Computed values

crystal & space group & case & method & remark & result \\
\hline
amorphous In-Ga-O with In:Ga = 1:1 & - & O atom (bonded to 2 In and 1 Ga; 3.86 Å from the defect) at an O vacancy (charge +2; the missing O was bonded to 1 In and 3 Ga; nearest metals Ga at 2.2 Å, Ga at 2.3 Å, Ga at 2.3 Å, In at 2.7 Å and Ga at 3.0 Å) & LAK on r2SCAN geometries & such values missed their lab check; a learned potential made the glass & NQCC C_Q for ¹⁷O 4.39 MHz \\
tantalum arsenide (TaAs) & I4₁md, No. 109 & unsupported 2.93-nm-thick nanosheet with (001) faces, made, asymmetric slab of 20 atomic layers, Ta-terminated top surface & RPBE on rescaled r2SCAN geometries & - & max. site magnetic moment 0.67 Bohr magnetons; minimum local magnetic moment (negative if antiparallel to the largest) -0.01 Bohr magnetons; Σμ_i over all atoms in the 20-atom cell 0.69 Bohr magnetons \\
amorphous In-Zn-O with In:Zn = 1:5 & - & Zn atom (bonded to 4 O; 2.66 Å from the defect) at interstitial H (charge +1; as a hydroxyl; nearest metals Zn at 2.2 Å, Zn at 2.3 Å, Zn at 2.4 Å, Zn at 2.5 Å and Zn at 2.6 Å) & HSE06 on r2SCAN geometries & such values missed their lab check; a learned potential made the glass; the sign means little, as η is near 1 & ⁶⁷Zn quadrupolar coupling constant C_Q -20.6 MHz \\
the reaction ScCp3* → ScCp2* + (Cp)* on Al/Sc-terminated Al3Sc(111) precovered with 2.5 (Cp) per nm² & - & 2.03 nm² cell & rev-vdW-DF2 & this method missed its lab check on clean surfaces' barriers; the surface itself rearranges; an adsorbed state may be short-lived; only an estimate, as no saddle converged & ETS − EIS, with the adsorbed reactant as initial state 0.77 eV \\
the reaction BOC(CH3)(CHC(CH3)(O))* → acac* + B* on Pt(111) & - & acac: acetylacetonate & RPBE//rev-vdW-DF2 & - & ETS − EIS, with the adsorbed reactant as initial state 1.51 eV \\
H_i defect in amorphous In-Ga-Zn oxide, cation ratio In:Ga:Zn = 1:1:2 & - & realization no. 4 of the 162-atom cell & HSE06 + transition-state theory with r2SCAN prefactors & a learned potential made the glass; the activation energy is too high, to judge by measurements & log10 of the diffusion pre-exponential factor D0 in cm²/s, charge state +1, 100 to 400 °C -1.6 \\
gaseous CoF(OH) & - & name: fluoro(hydroxo)cobalt & G0W0@ωB97X-D3(BJ)//ωB97X-D3(BJ) & not checked against measurements & electron binding energy of occupied level 19, numbered downward from the highest with degenerate levels taken together 35.1 eV \\
titanium disilicide (TiSi₂) & Fddd, No. 70 & Be dissolved, rich limits from the elemental reference phases or the onset of spontaneous vacancy formation, neglecting secondary compound phases & RPBE on r2SCAN geometries & the same calculation in r2SCAN missed its lab check & Ti-rich equilibrium activation enthalpy of diffusion via V_Si, with its most stable site as the zero of energy 2.22 eV; equilibrium activation energy for diffusion by the Si vacancy mechanism, relative to its most stable site (Si-rich limit) 3.12 eV \\
amorphous Ga-Zn-O with Ga:Zn = 2:1 & - & O atom (neighbours Ga at 1.81 Å (which has 4 O), Zn at 1.94 Å (4 O), Zn at 1.96 Å (3 O); 2.27 Å from the defect) at an O vacancy (charge +1; the missing O was bonded to 2 Ga and 2 Zn; nearest metals Zn at 1.8 Å, Zn at 1.8 Å, Ga at 2.1 Å, Ga at 2.4 Å and Ga at 3.5 Å) & HSE06 on r2SCAN geometries & not checked against measurements; a learned potential made the glass; this form is never the stable one in HSE06 & ¹⁷O isotropic hyperfine coupling constant -83.0 MHz; oxygen-17 principal hyperfine parameter A of smallest magnitude -73.0 MHz; intermediate-magnitude ¹⁷O A-tensor principal component -74.0 MHz; largest-magnitude principal component of the oxygen-17 hyperfine interaction -102 MHz \\
m-hafnium oxide & - & pair made of indium substituting for hafnium and an interstitial lithium atom, charge -1, spin 1/2, about C1 symmetry, nucleus: Hf with 7 O at 2.08 to 2.24 Å, 3.23 Å from the atom with the most spin & PBEsol on HSE06 geometries & this charge is never the stable one & net spin within the atom's Voronoi cell 0.130 electrons \\
V_O containing one H in amorphous In_2Ga_1Zn_1O_x & - & per-site values, averaged & HSE06 + transition-state theory with r2SCAN prefactors & a learned potential made the glass; not checked against measurements & log10 of the jump rate in Hz at 100 °C, lowest-barrier H hop between metal neighbours, charge state +1 -9.5; log10 of the jump rate in Hz at 400 °C, lowest-barrier H hop between metal neighbours, charge state +1 0.6 \\
elementary step HCOOH* + O* ⟶ HCOO* + OH* on O-precovered Ru(0001) at 9.8 O per nm² & - & A = 1.02 nm² & harmonic transition-state theory on r2SCAN+rVV10//rev-vdW-DF2 & the same calculation in rev-vdW-DF2 missed its lab check on clean surfaces' barriers; the saddle is mainly another motion than the bond's breaking; may be too fast, as any rise to the separated fragments isn't counted & log10 of the reverse reaction rate per site in s⁻¹ at unit coverages and 300 °C 5.1 \\
In-Ga-Zn oxide (amorphous, 4:2:3 metal atomic ratio) & - & O atom (bonded to 3 In and 1 Ga; 2.70 Å from the defect) at an O vacancy holding one H (charge -1; as H on metal; the missing O was bonded to 2 In and 1 Ga; nearest metals In at 1.8 Å, In at 1.8 Å, Ga at 2.1 Å, In at 3.1 Å and Ga at 3.2 Å) & HSE06 on r2SCAN geometries & such values missed their lab check; a learned potential made the glass; it may ionize in a larger cell; metals trap two of the electrons, and in HSE06 such forms are almost never as stable as charge +1 & NQCC C_Q for ¹⁷O -2.48 MHz \\
β-Si₃N₄(10-10) with 4.5 NH₂ and 4.5 NH per nm², after replacing 3.0 NH₂ per nm² by F & - & cell area 1.32 nm² & r2SCAN+rVV10 & - & number of back bonds broken in the simulation cell 0 \\
Ni(111) with an adatom & - & added Ni atom (originally bonded to 3 Ni) carrying 2 tfac (tfac = trifluoroacetylacetonate), 1.30 nm² cell & r2SCAN+rVV10 & crowded by its periodic images & Bader atomic charge of Ni 0.99 e; Σq_Bader over the ligands -2.74 e; outward displacement of the Ni atom 0.24 Å; shortest bond length between the Ni atom and the surface 2.45 Å; number of surface bonds retained by the Ni atom 2 \\
c-indium oxide & - & pair made of nitrogen substituting for oxygen and tin substituting for indium, charge +1, spin 1/2, on the In site with 6 O at a mean 2.18 Å, about C1 symmetry, nucleus: Sn with 5 O at 2.07 to 2.11 Å and 1 N at 2.12 Å, part of the defect, 2.12 Å from the atom with the most spin & r2SCAN on HSE06 geometries & the isotropic part lacks core polarization & ¹¹⁹Sn isotropic hyperfine parameter 351 MHz; A_dip(¹¹⁹Sn) (A∥ = A_iso + 2A_dip) 8.60 MHz \\
zirconium disilicide (ZrSi₂) & Cmcm, No. 63 & interstitial antimony atom & optB86b-vdW on r2SCAN geometries & not checked against measurements; it pushes an atom of Si off its site & dissolution energy of Sb, referenced to bulk Sb 4.16 eV \\
isolated Mn atom on a MoS₂ monolayer under 1.5% in-plane biaxial tensile strain & - & - & r2SCAN+rVV10 in VASP & this method missed its lab check on barriers; may depend on the cell and k-mesh; assumes that the spin changes freely along the path; functionals disagree on its spin & hopping diffusion barrier E_hop along the lowest-barrier direction 0.269 eV \\
pyridine adsorbate on a bare Ag(111) slab & - & molecular adsorbate, areal density 0.87 nm⁻² & rev-vdW-DF2 & the same calculation in r2SCAN+rVV10 missed its lab check & adsorption energy, defined as E(adsorbate/surface) − E(surface) − E(free adsorbate) -0.61 eV \\
diamond (carbon) & - & pair made of a substitutional boron impurity and a substitutional sulfur impurity, ground-state configuration in each charge state & HSE06 & - & trap level Et − Ev (0/1+) 3.81 eV; linear pressure coefficient of ε(+1/0) − E_VBM 4 meV/GPa; d(EC − ET)/dp, +1/0 level 1 meV/GPa \\
(100) germanium with a 2×1 dimer reconstruction and every dimer atom singly H-terminated & - & etch step (*Ge)2(*GeH)Ge• + CHF3(g) → (*Ge)2(*GeH)GeF + CHF2(g) (the dangling bond taking F from CHF3), in-plane cell area of 1.28 nm² & r2SCAN+rVV10 & this method missed its lab check on barriers; semilocal DFT tends to lower or remove radicals' barriers & forward barrier from the adsorbed state 1.43 eV; TS energy relative to isolated reactants 1.22 eV; Ea,rev (from adsorbed products) 0.85 eV; overall activation energy (maximum energy rise from any state to any later state, desorption included) 1.43 eV \\
tantalum carbide (TaC) & Fm-3m, No. 225 & unsupported Ø 0.44 nm nanowire with [100] axial orientation, made, 6-atom Ta₃C₃ repeat unit & PBEsol on rescaled r2SCAN geometries & - & DOS at EF 0.443 states/(eV atom) \\
amorphous InGaZnO4 (cooled at 270 K/ps) & - & O atom (neighbours Ga at 1.89 Å (which has 4 O), Ga at 1.97 Å (4 O), In at 2.16 Å (4 O); 2.27 Å from the defect) at an O vacancy (charge +2; the missing O was bonded to 2 In and 1 Ga; nearest metals Ga at 2.1 Å, In at 2.4 Å, In at 2.8 Å, Ga at 3.5 Å and In at 3.8 Å) & LAK with a full core hole on r2SCAN geometries & such values missed their lab check; a learned potential made the glass; includes a lasting rearrangement of the glass & O K-edge absorption onset shift relative to the same atom without the defect -0.13 eV; O K-edge XAS spectral centroid relative to that of the same atom in the absence of the defect 0.13 eV \\
Al(N(CH3)2)2(CH3O) adsorbed on Al-terminated D023-ZrAl3(110) & - & - & rev-vdW-DF2 & - & shortest aluminum-aluminum bond from adsorbate to surface 2.74 Å; smallest bond length between Al of the adsorbate and Zr of the surface 2.84 Å; smallest bond length between N of the adsorbate and Al of the surface 2.10 Å; smallest bond length between O of the adsorbate and Al of the surface 1.89 Å; length of the Al–N bond in the adsorbed state 1.98 Å; length of the C–N bond in the adsorbed state 1.48 Å \\
Cr at the Σ5 (210)[001] symmetric tilt grain boundary in fcc Rh & - & one solute atom per 0.81 nm² & RPBE & the same calculation in r2SCAN missed its lab check & E_seg at the most favorable segregation site, relative to a substitutional site in bulk Rh (negative if bound) -0.16 eV \\
bond-breaking step CH₃CH₂OH* → CH₃CH₂O* + H* on oxygen-precovered molybdenum (110), 10.7 O nm⁻² & - & A = 1.12 nm² & optB88-vdW//rev-vdW-DF2 & the same calculation in rev-vdW-DF2 missed its lab check on clean surfaces' barriers; the layer rearranges into a lower form than its reference; the layer has a lower arrangement that the search missed & reverse reaction barrier with respect to separately adsorbed products 1.90 eV \\
otherwise H-terminated diamond (110) surface & - & reaction Cl* → Cl(g) (desorption of a radical) at a surface C atom, neighbouring C site occupied by H, cell area 1.07 nm² & r2SCAN+rVV10 & not checked against measurements & E_des 3.12 eV \\
Ag atom inserted into amorphous SiOCN containing 11% H & - & for q = 0, averaged over cells with only the lowest-energy site of each counted & r2SCAN & not checked against measurements; the glass is a bond-switching model & heat of solution relative to bulk Ag 2.22 eV; E_sol vs. isolated Ag atom -0.65 eV \\
cubic yttrium oxide & - & hafnium substituting for yttrium, yttrium site having 6 oxygen neighbours, mean distance 2.28 Å, excess of spin-up over spin-down worth 1 μB at charge 0 and 0 μB at charge -1, charge 0 relaxed to a metastable form & HISS & a lower electronic state was found; the host also self-traps holes; such values missed their lab check & FWHM at 0 K of the luminescence from hole capture by a centre of charge -1 0.47 eV \\
amorphous In-Zn-O with In:Zn = 1:1 & - & O atom (bonded to 3 In and 1 Zn at 2.05 to 2.31 Å), pristine, quenched model 7 & r2SCAN with semicore states & such values missed their lab check; a learned potential made the glass & NQCC C_Q for ¹⁷O -1.94 MHz \\
RhSi & Pnma & Re migration by the vacancy mechanism, on Rh's site, paired with a vacancy of Rh, axes b < a < c, rich limits set by the pure elements or spontaneous vacancies, ignoring other compounds & optB86b-vdW on r2SCAN geometries & the same calculation in r2SCAN missed its lab check; diffusion in real samples may be far faster & Q with thermal equilibrium vacancies (Rh-rich limit) 5.39 eV; Q with thermal equilibrium vacancies (Si-rich limit) 3.82 eV \\
hexagonal lanthanum oxide & - & pair made of a vacant oxygen site and an interstitial hydrogen atom, charge -3, spin 1, on the O site with 4 La at a mean 2.39 Å, about C3v symmetry, nucleus: O with 4 La at 2.34 to 2.43 Å, 2.39 Å from the atom with the most spin, mean of 6 alike & r2SCAN on HSE06 geometries & not fully relaxed; in a test radical the isotropic part was over 25% off the all-electron value & isotropic ¹⁷O HFCC -2.04 MHz; anisotropic part b of the ¹⁷O hyperfine interaction (A∥ = a_iso + 2b) -0.97 MHz \\